rev-vdW-DF2 run on Hf(CH3O)(MeCp)2(CH2) adsorbed on Si-terminated HfSi(210) (axes b < c < a) finished: smallest bond length between Hf of the adsorbate and Si of the surface = 2.84 angstrom, shortest bond between an Hf atom of the adsorbate and an Hf atom of the surface = 3.54 angstrom, smallest bond length between C of the adsorbate and Si of the surface = 1.92 angstrom, smallest bond length between C of the adsorbate and Hf of the surface = 2.62 angstrom, smallest bond length between H of the adsorbate and Hf of the surface = 2.31 angstrom, smallest bond length between O of the adsorbate and Hf of the surface = 2.12 angstrom